Simulation summary

compound  space group  method  wavenumber of the lowest-lying optical phonon at the Brillouin zone centre (negative if imaginary) [cm^-1]
Heusler HfPd2Sn  Fm-3m  MACE-MPA-0 (machine-learned potential)  96.56
Ca$_4$Au$_2$Ge  #166  PET-OMat-S (machine-learned potential)  45.80
Ba$_3$In$_2$Ge$_2$  #71  PET-MAD-S 1.6 (machine-learned potential)  46.08
NiZnAs  #129  DFT-PBEsol  95.73
La$_6$Ag$_5$Al  #65  PET-MAD-S 1.6 (machine-learned potential)  21.63
MgSc$_3$In$_2$  #123  MACE-MPA-0 (machine-learned potential)  72.69
LaSbP$_2$  #8  SevenNet-0 (machine-learned potential)  50.77
Y$_2$CuSe  #63  PET-OMAD-S (machine-learned potential)  48.43